{"formula": "underdense amorphous InGaZnO4 of density 5.24 g/cm³", "case": "O atom (of a hydroxyl; neighbours In at 2.11 Å (which has 5 O), Zn at 2.17 Å (4 O), Zn at 2.19 Å (4 O); H at 0.973 Å; 0.97 Å from the defect) at interstitial H (charge +1; as a hydroxyl; nearest metals In at 2.6 Å, Zn at 2.7 Å, Zn at 2.7 Å, Zn at 2.7 Å and Ga at 3.3 Å)", "xc": "LAK with a full core hole on r2SCAN geometries", "remark": "such values missed their lab check; a learned potential made the glass", "O K-edge XAS onset shift vs. the same atom in the defect-free structure [eV]": 2.45, "change in oxygen K-edge X-ray absorption centroid energy from that of the same atom without the defect [eV]": 0.92}